Computed values

| Compound | Symmetry | Case | Method | Remark | Result | experiment |
|---|---|---|---|---|---|---|
| rhombohedral Ni2Co2Fe | R3m | - | LDA | - | magnetization M 1.27 μB/atom | - |
| Sr2AsBr | R-3m | on the lattice of Sr2AsCl | SevenNet-l3i5 (machine-learned potential) | - | Hill shear modulus 16.41 GPa; modulus of elasticity (Hill average) 43.04 GPa; C11 58.02 GPa; C12 26.23 GPa; C13 29.61 GPa; C33 55.56 GPa | - |
| rhombohedral Ga4AlNP4 | R3m | -4.5% biaxial strain in the (0001) plane, other dimensions held | HISS | - | calculated minimum direct energy gap 1.264 eV | - |
| orthorhombic Ni14PtFe | Amm2 | - | EAM (force field) | - | atomic volume 11.1 Å³/atom | - |
| orthorhombic Ag5Mn | Cmmm | - | MACE-MPA-0 (machine-learned potential) | - | formation energy per atom 0.09 eV per atom | - |
| Si3Ge7 | I-4m2 | +0.8% uniaxial strain along [100] | r2SCAN | - | atomic volume 22.0 Å³/atom | - |
| rhombohedral Ga3Rh4Zr | R-3m | +1% biaxial strain in the (0001) plane | PBEsol | - | near-Fermi-level density of states (DOS, window half-width ≈ 0.2 eV) 0.585 states/eV per atom; strain energy 2.480 meV atom⁻¹; average in-plane stress (tensile positive) 3.069 GPa | - |
| rhombohedral Hf2BiKO6 | R3 | - | MVS | - | optical transition energy (median) 8.076 eV | - |
| tetragonal NiCo4Si5 | P4/m | - | HSE06 | - | magnetization M 0.29 μB/atom | - |
| trigonal Al2In3BP6 | P3m1 | at 3 GPa | HSE06 | - | calculated E_g 0.61 eV | - |
| tetragonal magnesium metastannate | P4mm | on the lattice of MgTiO3 | r²SCAN+D3(BJ) | - | calculated E_g 2.32 eV | MgSnO3 (phase not stated): optical gap = 3.38 eV (film, direct allowed, spray-deposited from 1:1 Mg:Sn solution, annealed at 500 C, Tauc plot) |
| C8H14O4 | P1 | - | rVV10 | doubtful: the cell may not be fully relaxed | m_e* 6.53 mₑ | - |
| orthorhombic Ga2Ag3Ni3 | Pmmm | - | PBEsol | - | compression modulus 153 GPa | - |
| tetragonal AgCo2 | I4/mmm | - | EAM (force field) | - | compression modulus 152 GPa | - |
| trigonal BiCs3As6Se12 | P-3 | - | r²SCAN+rVV10 | doubtful: it includes the strain energy of another functional's geometry | formation energy per atom -0.52 eV per atom | - |
| tetragonal GaRuMn2 | P4/mmm | at 8 GPa | LDA | - | magnetization M 0.00 μB/atom | GaRuMn2 (C1b, F-43m): saturation moment per atom = 0.1 μB (cubic film) |